Computed values

CoBC (P-6m2) was studied in DFT (PBEsol), where its net spin moment equals 0.54 μB/atom.
BVO4 (Cmmm) was studied in PBEsol+U (remark: doubtful: the gap is so narrow that the bands may be inverted), where its CBM effective mass equals 0.44 mₑ.
La2NiIn5Ga5 (I-4m2) (+0.8% equibiaxial strain in (001)) was studied in SevenNet-0 (machine-learned potential), where its E(ε) − E(0) equals 0.586 meV/atom and its ⟨σ∥⟩ (tension positive) equals 0.494 GPa.
Within DFT (PBEsol), HfOs2 (P63/mmc) is found to have a density of states within about 0.4 eV of the Fermi energy of 0.866 states/eV per atom.